Calculated properties

## defect complex of Al_Ga and H near the interface of amorphous HfO₂ on amorphous InGa₃Zn₂O₈, a-InGa₃Zn₂O₈ side of interface 1, d = 3.0 Å
r²SCAN results
remark: one site in one model; not checked against measurements
energy change on passivation, atoms exchanged with H₂ molecules, Fermi level at midgap of amorphous InGa₃Zn₂O₈ (negative if exothermic): -1.80 eV

## Fe_Ga+H near the a-SiO₂/a-InGaZnO₄ interface (model 2), a-InGaZnO₄ side of interface 1, d = 4.1 Å
HSE06 results
remark: one site in one model; not checked against measurements
energy change on passivation, atoms exchanged with H₂ molecules, Fermi level at midgap of amorphous InGaZnO₄ (negative if exothermic): -1.93 eV

## a Si dangling bond (backed by two O and one Si) with added H near the interface of SiO2 on Si(110), 1.4 Å into the amorphous SiO2 from interface 1
r²SCAN results
remark: one site in one model; a lower structure may be missing; the same calculation in HSE06 missed its lab check
passivation energy E_pass vs. molecular H₂ (EF = Ev + Eg/2 of Si, exothermic if negative): -1.50 eV

## O vacancy decorated with 2 H atoms near the amorphous Al₂O₃/amorphous InGaZnO₄ interface, a-Al₂O₃ side of interface 1, d = 2.0 Å
r²SCAN results
remark: one site in one model; a lower structure may be missing; the passivant doesn't stay bonded at the defect; includes a wider rearrangement of the stack; an unsure charge correction; its depth differs with its charge; not checked against measurements
energy change on passivation, atoms exchanged with H₂ molecules, Fermi level at midgap of amorphous InGaZnO₄ (negative if exothermic): -2.27 eV

## defect complex of Al_In and H near the interface of amorphous HfO₂ on amorphous In₂O₃, a-In₂O₃ side of interface 1, d = 0.3 Å
r²SCAN results
remark: one site in one model; not checked against measurements
energy change on passivation, atoms exchanged with H₂ molecules, Fermi level at midgap of amorphous In₂O₃ (negative if exothermic): -1.70 eV

## O vacancy decorated with 2 H atoms near the amorphous Al₂O₃/amorphous In₃GaZn₂O₈ interface, a-In₃GaZn₂O₈ side of interface 2, d = 6.7 Å
HISS results
remark: one site in one model; the defect moves or rebonds away from this site; a lower structure may be missing; the passivant doesn't stay bonded at the defect; an unsure charge correction; not checked against measurements
energy change on passivation, atoms exchanged with H₂ molecules, Fermi level at midgap of amorphous In₃GaZn₂O₈ (negative if exothermic): -2.80 eV

## O vacancy decorated with 2 H atoms near the amorphous Al₂O₃/amorphous InGaZn₄O₇ interface, a-InGaZn₄O₇ side of interface 1, d = 1.0 Å
HISS results
remark: one site in one model; a lower structure may be missing; the passivant doesn't stay bonded at the defect; not checked against measurements
energy change on passivation, atoms exchanged with H₂ molecules, Fermi level at midgap of amorphous InGaZn₄O₇ (negative if exothermic): -2.98 eV

## O vacancy decorated with 2 H atoms near the amorphous HfO₂/amorphous InGaZn₄O₇ interface, a-InGaZn₄O₇ side of interface 1, d = 0.6 Å
HISS results
remark: one site in one model; a nearby site is lower; a lower state of another sort isn't counted; includes a wider rearrangement of the stack; a lower structure may be missing; the passivant doesn't stay bonded at the defect; not checked against measurements
energy change on passivation, atoms exchanged with H₂ molecules, Fermi level at midgap of amorphous InGaZn₄O₇ (negative if exothermic): -2.74 eV